{"compound": "MoWN₂", "space_group": "Pmm2", "system": "(010) plane strained biaxially by +1%", "method": "revTPSS", "electronic density of states near the Fermi level (within about 0.2 eV) [states/eV per atom]": 0.529, "average electron speed at the Fermi level [10⁵ m/s]": 5.465, "strain energy E_s [meV atom⁻¹]": 3.743, "avg. in-plane stress (+ = tension) [GPa]": 5.987}
{"compound": "MoW₄", "space_group": "R-3m", "method": "rev-vdW-DF2", "electronic density of states near the Fermi level (within about 0.2 eV) [states/eV per atom]": 0.507}
{"compound": "AlAg", "space_group": "P-6m2", "system": "(0001) plane strained biaxially by -1.6%", "method": "PW91", "electronic density of states near the Fermi level (within about 0.2 eV) [states/eV per atom]": 0.260, "average electron speed at the Fermi level [10⁵ m/s]": 10.20, "avg. in-plane stress (+ = tension) [GPa]": -1.974}
{"compound": "W₂NbS₆", "space_group": "P-3m1", "system": "external pressure of 3 GPa", "method": "LAK", "electronic density of states near the Fermi level (within about 0.2 eV) [states/eV per atom]": 0.407}